{"formula": "C", "sg": "Fd-3m", "case": "Al on C's site, charge +1, spin 1, about C3v symmetry, nucleus: C with 3 C at 1.51 Å and 1 Al at 1.76 Å, 2.93 Å from the atom with the most spin", "xc": "DD-PBE0 on HSE06 geometries", "remark": "probably depends on the cell's size", "carbon-13 contact hyperfine coupling [MHz]": -2.52, "axial component b of the carbon-13 hyperfine tensor (A∥ = a + 2b) [MHz]": -0.32, "net spin within the atom's Voronoi cell [electrons]": 0.007}
{"formula": "Ti-N bond breaking by aqueous NH3 etchant on surface-oxidized Ti nitride (surface cluster model Ti(OH)3-NHTi(OH)3)", "case": "microsolvated by 3 extra waters, 1 mol/L etchant, metal binds the entering ligand first", "xc": "PBE0-D3(BJ)/SMD//B3LYP-D4", "remark": "this method missed its lab check; the change with temperature is unreliable; the metal has fewer neighbors than in many solids, so may react far more easily than its film; the metal may hold too few waters; ωB97M-V's barriers on metals are below measured ones; forms with a further bridge, which can be much lower, were left out", "decadic logarithm of the Eyring–Polanyi rate per bond in s⁻¹ at 80 °C with etchant at 1 mol dm⁻³": 6.6}
{"formula": "tetragonal Mo2N", "sg": "I41/amd", "case": "freestanding NW (wire axis ∥ [001], D = 0.59 nm), 18 atoms per unit cell, composition Mo12N6", "xc": "PBEsol on rescaled r²SCAN geometries", "remark": "this method missed its lab check on elements' work functions; counted from a Fermi level inside its gap", "electron work function [eV]": 3.76}
{"formula": "bond scission in cyclo[C(CH2CH3)(SiCl2)CHCHCHCH]* giving (EtCp)* and SiCl2* on the Ni-terminated (100) facet of δ-Ni2Si (cell edges b < a < c)", "xc": "r²SCAN+rVV10//rev-vdW-DF2", "remark": "the same calculation in rev-vdW-DF2 missed its lab check", "transition-state energy relative to the adsorbed reactant [eV]": 1.48}
{"formula": "free-standing (100) film of 6 cation layers cut from body-centred tetragonal (P42/mnm) GaN", "case": "hkl for a 5.5 × 5.5 × 3.2 Å cell, 2×1 in-plane cell, +2 H2O per face per 35 Å²", "xc": "r²SCAN on r²SCAN+rVV10 geometries", "remark": "not checked against measurements; sensitive to the arrangement of H", "absolute vacuum-level difference between the two surfaces [eV]": 0.01}
{"formula": "cubic Y2O3", "sg": "Ia-3", "case": "point defect F_O, charge 0, spin 1/2, about C1 symmetry, nucleus: Y with 6 O at 2.24 to 2.37 Å, 3.67 Å from the atom with the most spin", "xc": "r²SCAN on HSE06 geometries", "remark": "this charge is never the stable one", "net spin within the atom's Voronoi cell [electrons]": 0.128}
{"formula": "α-cristobalite SiO2(101) with a single-silanol density of 4.9 nm⁻²", "case": "band of the Si-O stretch of OH bonded to Si (the lower in wavenumber of 2 such; one mode per cell) at the reacting site after the step O-SiH3* + H2O → O-SiH2(OH)* + H2 (earlier: SiH3(NiPr2) binds at O-H and loses NiPr2 as HNiPr2), 1.6 nm² per periodic cell", "xc": "rev-vdW-DF2", "remark": "the product may have lower forms", "average interatomic distance in the bonds that stretch [Å]": 1.662}
{"formula": "layered h-AlN (constrained flat) with 8.33% B on the cation sublattice and the dopants restricted to every other c-plane", "case": "supercell of Al44B4N48, σij = 0 for all components", "xc": "HSE06 on r²SCAN+rVV10 geometries", "remark": "not checked against measurements", "energy relative to the wurtzite phase [meV per formula unit]": 262.9}
{"formula": "bare Ru(0001) surface", "case": "tetrakis(dimethylamido)hafnium adsorbed on a full inhibitor layer of hexafluoroacetylacetone (enol) (bound by Hhfac → C5HO2F6* + ½ H2; 2.5 per nm²), less one molecule per cell,, in-plane cell area 1.57 nm²", "xc": "r²SCAN+rVV10", "remark": "not checked against measurements", "molecular adsorption energy (negative if bound) [eV]": -1.72}
{"formula": "an isolated pair of neutral La and Os atoms", "case": "lowest electronic state found, relative to the separate atoms", "xc": "scalar-relativistic Hartree-Fock", "remark": "not checked against measurements; lacks spin-orbit coupling, which matters here", "interaction energy ΔE_int at 1.8 Å [eV]": 5.326, "interaction energy ΔE_int at 2 Å [eV]": 1.380}
{"formula": "a-InZnO (In:Zn = 1:1)", "case": "Zn atom (neighbours O at 1.97, 1.99, 2.04 and 2.11 Å; nearest metal In at 3.13 Å; 3.66 Å from the defect) at an O vacancy (charge +2; the missing O was bonded to 3 In; nearest metals In at 1.9 Å, In at 2.1 Å, In at 2.6 Å, Zn at 2.9 Å and Zn at 3.3 Å)", "xc": "LAK on r²SCAN geometries", "remark": "such values missed their lab check; a learned potential made the glass", "⁶⁷Zn NQCC (C_Q) [MHz]": 18.2, "asymmetry ηQ of the quadrupole coupling tensor": 0.77}
{"formula": "bare W(100) surface", "case": "one impact of a neutral 15 eV He atom, incidence ⊥ surface, top-layer W 0.81 Å off the incident axis, another W 1.67 Å off it at depth 1.5 Å, slab T = 0 K, depth from the top host atom (+ below, − above)", "xc": "r²SCAN molecular dynamics", "remark": "one trajectory, not a mean", "change in potential energy ΔU at t = 14.1 fs [eV]": 2.85, "change in potential energy ΔU at t = 16.8 fs [eV]": 2.80, "change in potential energy ΔU at t = 22.5 fs [eV]": 6.14, "change in potential energy ΔU at t = 28.5 fs [eV]": 1.13, "change in potential energy ΔU at t = 31.1 fs [eV]": 0.59, "change in potential energy ΔU at t = 36.1 fs [eV]": 0.28}
{"formula": "4H-SiC", "case": "(Vac_Si–As_Si) defect complex, 4H polytype, charge -2, spin 1/2, on the quasi-cubic site of Si and the quasi-cubic site of Si, about C1 symmetry, nucleus: Si with 4 C at 1.83 to 1.90 Å, 1.83 Å from the atom with the most spin", "xc": "DFT-HSE06", "remark": "the isotropic part lacks core polarization", "²⁹Si isotropic hyperfine coupling constant [MHz]": 34.0, "axial component b of the ²⁹Si hyperfine tensor (A∥ = a + 2b) [MHz]": 0.84}
{"formula": "regular O atom near the interface of HfO2/SiO2 on Si(001)", "case": "1.3 Å into the amorphous SiO2 from interface 1, the upper (001) face of Si against SiO2, total charge +1, reaction: H in a bond of the channel → H on the interface's O", "xc": "r²SCAN + transition-state theory with a kT/h prefactor", "remark": "one path at one site in one model; not checked against measurements", "base-10 logarithm of the reverse rate constant (s⁻¹) including zero-point energy at 125 °C": -1.7, "base-10 logarithm of the reverse rate constant (s⁻¹) including zero-point energy at 400 °C": 4.5}
{"formula": "gas-phase dissociative ionization e⁻ + CH2Ph → Ph⁺ + CH2 + 2 e⁻", "case": "parent molecule: benzyl radical", "xc": "CCSD(T)//ωB97X-D3(BJ)", "remark": "not checked against measurements", "0 K thermochemical threshold energy [eV]": 13.47}
{"formula": "fluorinated (111) surface of cubic bixbyite In2O3, 3.4 F atoms/nm²", "case": "reaction In* + F* + SiBr4(g) → InBr* + SiFBr3(g) at a top In atom (originally bonded to 3 O and 3 F), 1.78 nm² slab cell", "xc": "RPBE//r²SCAN+rVV10", "remark": "not checked against measurements", "ΔE of ligand uptake [eV]": -0.77}